Calculations on cubic BaO(100)/cubic PbTiO3(100), lattice match 2 with r²SCAN+rVV10 yield a work of separation per unit area of 1.18 J/m2, a minimum atom–atom distance between film and substrate of 1.82 Å and an interface dipole barrier of -2.40 eV. Calculations on face-centered cubic Ag(111)/cubic Li3Sb(111), lattice match 4 with r²SCAN+rVV10 yield a minimum atom–atom distance between film and substrate of 2.44 Å and an interface dipole barrier of 1.65 eV.